Calculated properties

lithium magnesium indium chloride (Li6Mg5In4Cl20) (space group I4/mmm)
functional: DD-RSH-CAM with spin-orbit coupling
theoretical DD-RSH-CAM minimum direct gap minus fundamental gap: 0.00 eV

Cs2Sn2O3 (space group Pm-3m)
functional: DD-RSH-CAM with spin-orbit coupling
theoretical DD-RSH-CAM minimum direct gap minus fundamental gap: 0.00 eV

lithium silver bromide (LiAgBr2) (space group I41/amd)
functional: DD-RSH-CAM with spin-orbit coupling
theoretical DD-RSH-CAM minimum direct gap minus fundamental gap: 1.37 eV

rubidium zinc titanium oxide (Rb2ZnTiO4) (space group I-4)
functional: DD-RSH-CAM with spin-orbit coupling
theoretical DD-RSH-CAM minimum direct gap minus fundamental gap: 0.07 eV

PbICl (lead chloride iodide) (space group Pnma)
functional: DD-RSH-CAM with spin-orbit coupling
theoretical DD-RSH-CAM minimum direct gap minus fundamental gap: 0.04 eV

4H-lead iodide (space group P63mc)
functional: DD-RSH-CAM with spin-orbit coupling
theoretical DD-RSH-CAM minimum direct gap minus fundamental gap: 0.00 eV

NaCaIBr2 (space group P-1)
functional: DD-RSH-CAM with spin-orbit coupling
theoretical DD-RSH-CAM minimum direct gap minus fundamental gap: 0.00 eV

AgSbP2Se6 (space group P21)
functional: DD-RSH-CAM with spin-orbit coupling
theoretical DD-RSH-CAM minimum direct gap minus fundamental gap: 0.06 eV

RbSmSe2 (space group R-3m)
functional: DD-RSH-CAM
remark: 4f levels left out
theoretical DD-RSH-CAM minimum direct gap minus fundamental gap: 0.72 eV

α-bismuth triborate (space group C2)
functional: DD-RSH-CAM with spin-orbit coupling
theoretical DD-RSH-CAM minimum direct gap minus fundamental gap: 0.32 eV

Cs2ZnGeS4 (space group C2)
functional: DD-RSH-CAM with spin-orbit coupling
theoretical DD-RSH-CAM minimum direct gap minus fundamental gap: 0.02 eV

CsGaSe2-mC16 (space group C2/c)
functional: DD-RSH-CAM with spin-orbit coupling
theoretical DD-RSH-CAM minimum direct gap minus fundamental gap: 0.03 eV